crystal	space group	system	theory	remark	maximum potential energy along the trajectory relative to the perfect crystal [eV]
CSi	P6₃mc	PKA on the C sublattice, 4H polytype, on one of the polytype's inequivalent sites, bonded to 4 Si, 192-atom cell at 0 K, kicked along [0.01 0.04 -0.05 1], 69° from pointing at a bonded neighbour, on a line that passes 0.1 Å from the Si atom 3.1 Å ahead, one trajectory after a recoil of 67.5 eV	PBEsol on r2SCAN geometries	not checked against measurements	47.70